Simulation summary

Ir3Mg2Sb(10-10) surface (space group P-3m1), 15.3 Å film / MS0 / density of states within about 0.2 eV of the Fermi level: 0.373 states/eV per atom
MnTi2Te6 (space group C2/m) / TM (remark: doubtful: it includes the strain energy of another functional's geometry) / formation energy: -0.58 eV per atom
Al2InP2As(10-10) surface (space group P6_3mc), 10.4 Å film / HSE06 / mean distance to the nearest neighbour: 2.408 Å / distance between the film's outermost nuclei: 9.217 Å / shortest distance between two atoms: 2.247 Å
LuB12(001) surface (space group Fm-3m), 11.1 Å film / HSE06 / density of states within about 0.2 eV of the Fermi level: 0.136 states/eV per atom